{"formula": "InGaO₃ (0001) grown on SrBiO₃ (011)", "xc": "r²SCAN+rVV10 with HSE06 band edges", "ΔE_v (InGaO₃ relative to SrBiO₃) [eV]": -2.29, "ΔE_c (InGaO₃ relative to SrBiO₃) [eV]": -0.0873}
{"formula": "ScPO₄ (110) grown on SnO₂ (101)", "xc": "r²SCAN+rVV10 with HSE06 band edges", "ΔE_v (ScPO₄ relative to SnO₂) [eV]": -0.686, "ΔE_c (ScPO₄ relative to SnO₂) [eV]": 3.17}